Calculated properties

ZrIr$_{2}$Zn (Fm-3m)
functional: hybrid DFT (HSE06)
average volume per atom: 15.5 Å3/atom

BaPtGa (P4/nmm)
functional: HISS
density of electronic states g(E) within roughly 0.2 eV on either side of the Fermi level: 0.568 states/eV per atom

Hg$_{5}$STe$_{4}$ (Imm2)
functional: PET-OMAD-S (machine-learned potential)
K$_{0}$: 42 GPa

RbKBr2F2 (Cmcm)
functional: DFT-PBEsol
average volume per atom: 24.9 Å3/atom

Cd$_{6}$PtAg (Amm2)
functional: r2SCAN+D3(BJ)
calculated E$_{g}$: 0.00 eV

Sc$_{3}$Pd$_{2}$Pt (P4/mmm)
functional: MACE-MPA-0 (machine-learned potential)
K$_{0}$: 110 GPa

BaAg$_{2}$Te$_{2}$ (I4/mmm)
functional: revTPSS
average volume per atom: 28.4 Å3/atom

YScCu$_{2}$O$_{2}$Se$_{2}$ (P4mm)
functional: DFT-PBEsol
electron band mass: 1.96 m₀